DFT results

Ga_Hf near the a-HfO2/a-InGaZn4O7 interface, 8-coordinated site (all O) in amorphous HfO2, 2.1 Å away from interface 2 by HISS (remark: one site in one model; a metastable level in HSE06; involves a charge at which the stack's own anions bond to each other; the same calculation in HSE06 missed its lab check) -> thermodynamic transition level ε(+1/0) relative to the valence band maximum of amorphous InGaZn4O7 3.00 eV